AlH3(N(CH3)3) adsorbed on Al/Rh-terminated RhAl(110) precovered with 5.9 Cl per nm², 1.01 nm² cell by rev-vdW-DF2 (remark: the layer rearranges into a higher form than its reference, and a lower one may exist) → longest intra-adsorbate Al-H bond length 1.86 Å